| Crystal | System | Method | Remark | Result |
|---|---|---|---|---|
| gas-phase reaction WF6 + SiH4 → WHF5 + SiH3F | - | ωB97M(2)//PBE0-D3(BJ) | not checked against measurements | reaction enthalpy change, ΔH$_{rxn}$ (298 K) 48.4 kJ mol⁻¹ |
| amorphous In-Zn mixed oxide with a molar In-to-Zn ratio of 1:3 | Zn atom (bonded to 3 O; to 4 O without the defect; 2.63 Å from the defect) at an O vacancy (charge +2; the missing O was bonded to 4 Zn; nearest metals Zn at 2.4 Å, Zn at 2.5 Å, Zn at 2.6 Å, Zn at 2.6 Å and Zn at 3.3 Å) | LAK on r2SCAN geometries | such values missed their lab check; a learned potential made the glass; includes a lasting rearrangement of the glass | ⁶⁷Zn quadrupole coupling constant (C_Q) 51.6 MHz |
| the gas-phase reaction Zr(nBu)(NMe2)3 → Zr(NMe2)3 + nBu | - | a collision-limit estimate on ωB97M-V//PBE0-D3(BJ) | not checked against measurements | log10 of an upper bound on the high-pressure rate constant in s⁻¹ at 200 °C -12.5; log10 of an upper bound on the high-pressure rate constant in s⁻¹ at 300 °C -6.8; log10 of an upper bound on the high-pressure rate constant in s⁻¹ at 400 °C -2.8 |
| the aqueous cleavage of the Zn-O bond of Zn(OH)(H2O)2-OZn(OH)(H2O)2 (a cluster model of an oxide of In, Ga, Zn or Sn, such as IGZO or ITO) by H2O2 (keeping its O-O bond) | 3 further explicit waters, etchant at 1 mol/L, a path on which the metal first binds the new group | r2SCAN-D4/SMD//B3LYP-D4 | this method missed its lab check; includes the metal's uptake of water; the metal may hold too few waters; forms with a further bridge, which can be much lower, were left out | Gibbs energy change ΔG for forming the prereaction complex from the separated reactants at 25 °C -20.2 kJ mol⁻¹; ΔG‡(TS1) relative to separated reactants (Zn–O formation + 2 H transfers, 25 °C) -12.5 kJ mol⁻¹; Gibbs energy with respect to the infinitely separated reactants of the intermediate with the bond intact and a new group other than water coordinated to the metal at 25 °C -12.0 kJ mol⁻¹; G(TS2) − G(separated reactants) for the Zn–O bond-breaking step at 25 °C 6.7 kJ mol⁻¹; ΔG(separated reactants → product complex) at 25 °C -5.1 kJ mol⁻¹ |